DFT results

When monoclinic BaSb2 (#11) is calculated with GGA-PBEsol, the shortest Ba–X distance (X any atom) is 3.489 Å.